MgSnSb2 [I-42d] / HSE06 with spin-orbit coupling / excess of the least direct gap over the band gap by HSE06 with spin-orbit coupling: 0.00 eV / narrowing of HSE06's band gap by spin-orbit coupling: 0.22 eV
BiLa3S6 [P21/m] / HSE06 with spin-orbit coupling / excess of the least direct gap over the band gap by HSE06 with spin-orbit coupling: 0.03 eV / narrowing of HSE06's band gap by spin-orbit coupling: 0.03 eV
ordered Mg0.5Cd0.5SiP2 [I-4] / HSE06 with spin-orbit coupling / excess of the least direct gap over the band gap by HSE06 with spin-orbit coupling: 0.00 eV / narrowing of HSE06's band gap by spin-orbit coupling: 0.00 eV
Pt3Sb4Zr3 [I-43d] / HSE06 with spin-orbit coupling / excess of the least direct gap over the band gap by HSE06 with spin-orbit coupling: 0.24 eV / narrowing of HSE06's band gap by spin-orbit coupling: 0.07 eV
O4PbZr [P2/c] / HSE06 with spin-orbit coupling / excess of the least direct gap over the band gap by HSE06 with spin-orbit coupling: 0.17 eV / narrowing of HSE06's band gap by spin-orbit coupling: -0.02 eV
As2PdSr3 [Pnma] / HSE06 with spin-orbit coupling / excess of the least direct gap over the band gap by HSE06 with spin-orbit coupling: 0.00 eV / narrowing of HSE06's band gap by spin-orbit coupling: 0.00 eV
ordered ZnTe0.25Se0.75 [Pmm2] / HSE06 with spin-orbit coupling / excess of the least direct gap over the band gap by HSE06 with spin-orbit coupling: 0.00 eV / narrowing of HSE06's band gap by spin-orbit coupling: 0.13 eV
BeCdSn2As4 [I-42m] / HSE06 with spin-orbit coupling / excess of the least direct gap over the band gap by HSE06 with spin-orbit coupling: 0.00 eV / narrowing of HSE06's band gap by spin-orbit coupling: 0.12 eV
Sb2AsS2 [C2/m] / HSE06 with spin-orbit coupling / excess of the least direct gap over the band gap by HSE06 with spin-orbit coupling: 0.13 eV / narrowing of HSE06's band gap by spin-orbit coupling: 0.05 eV
BiLiO3 [Pccn] / HSE06 with spin-orbit coupling / excess of the least direct gap over the band gap by HSE06 with spin-orbit coupling: 0.00 eV / narrowing of HSE06's band gap by spin-orbit coupling: -0.04 eV
Cu2Te3Ti [C2/m] / HSE06 with spin-orbit coupling / excess of the least direct gap over the band gap by HSE06 with spin-orbit coupling: 0.17 eV / narrowing of HSE06's band gap by spin-orbit coupling: 0.08 eV
Al2O4Sr [C2] / HSE06 with spin-orbit coupling / excess of the least direct gap over the band gap by HSE06 with spin-orbit coupling: 0.15 eV / narrowing of HSE06's band gap by spin-orbit coupling: 0.00 eV